DFT results

BiSbTe3, S substituting for Te (next to 1 Bi and 2 Sb) in a sheet, 1 in 12 / rSCAN (remark: doubtful) / electron affinity χ: 4.58 eV
ReFe3 in No. 194, chromium dopant on a rhenium site, on 1 of 6 sublattice sites / PBE (remark: doubtful) / total magnetic moment per cell: 2.405 Bohr magnetons
HfSiC2 in No. 156 / PBEsol / average volume per atom: 13.0 Å3/atom
GaSb(100) in No. 119, film thickness 8.3 Å / RPBE+D3 / WF: 4.26 eV; vs lab value: GaSb (F-43m): work function = 4 eV (single crystal, (100) face, p-type)